Q: What does r²SCAN-L give for MnAl2Pb (P63/mmc) (remark: doubtful)?
A: The largest atomic spin magnetic moment is 1.658 Bohr magnetons.

Q: What does r²SCAN give for Au2Pb3 (P63/mmc)?
A: The lattice parameter a is 4.753 Å, the c-axis length is 13.84 Å, the density is 12.45 g/cm³, the average distance from each atom to its closest neighbor is 2.934 Å, the d_min(Au–first shell) is 2.864 Å and the largest Au–ligand distance in the first coordination shell is 3.095 Å.

Q: What does PBEsol give for Mg2Cd3S5 (I-4m2)?
A: The computed lowest direct band-gap energy E_dir is 1.768 eV.

Task: estimate the PBEsol result for CaPdRuGe2 (I-4m2).
Answer: N(E) within ~0.2 eV of E_F 0.353 states/eV per atom

Task: estimate the AM05 result for MgZrRuRh (P-43m) (remark: doubtful: it includes the strain energy of another functional's geometry).
Answer: configurational energy (F-43m ordering taken as zero) 4.149 meV atom⁻¹

Q: What does PBEsol give for Mg2Nb2O7 (C2/m)?
A: The computed lowest direct band-gap energy E_dir is 3.596 eV.

Task: estimate the r²SCAN result for orthorhombic Sr2Ge (Pnma) (on the lattice of Sr2Si).
Answer: direction-averaged hole mass m_h (harmonic mean) 0.371 m₀

Task: estimate the HSE06+D3 result for C7H5N3S6 (P-1) (remark: doubtful).
Answer: average electron effective mass 2.74 m₀

Q: What does r²SCAN+D3(BJ) give for Mg3Bi2S2Cl8 (C2/m)?
A: The V/N is 24.3 Å3/atom.

Q: What does revTPSS give for HfVSb (I4/mmm)?
A: The N(E) within ~0.2 eV of E_F is 0.544 states/eV per atom.

Q: What does r²SCAN give for ZrTaCoSi2 (I-4m2)?
A: The N(E) within ~0.2 eV of E_F is 0.484 states/eV per atom, the spin polarisation in the vicinity of the Fermi level is 4.47 %, the Hill-averaged shear modulus G_H is 64.00 GPa, the polycrystalline Young's modulus (Hill) is 170.2 GPa, the elastic stiffness constant C11 is 219.4 GPa and the elastic stiffness constant C12 is 139.6 GPa.

Q: What does LDA give for BeCdSe2 (I-42d)?
A: The formation energy from the elements is -0.66 eV per atom.